DFT results

## a-InGaZnO4 at a low density of 5.53 g/cm³, O atom (of a hydroxyl; neighbours In at 2.13 Å (which has 4 O), In at 2.25 Å (6 O), In at 2.40 Å (6 O); H at 0.978 Å; 0.98 Å from the defect) at an O vacancy holding two H (charge +2; as one H on metal and a hydroxyl; the missing O was bonded to 2 In and 2 Zn; nearest metals In at 1.9 Å, In at 2.1 Å, Zn at 2.4 Å, Zn at 3.1 Å and Ga at 3.6 Å)
r²SCAN results
remark: such values missed their lab check; a learned potential made the glass
quadrupole coupling C_Q of ¹⁷O: -5.95 MHz
field-gradient asymmetry η: 0.40